Computed values

1. Zr2Ti5N7 (I4/mmm), tungsten-on-titanium substitution (site 3 of 3), with 20% tungsten: HISS density of states within about 0.4 eV of the Fermi level 0.344 states/eV per atom
2. Sr2IrNi (R3m), Rh substituting for Ir, 1 in 7: HSE density of states within about 0.4 eV of the Fermi level 0.566 states/eV per atom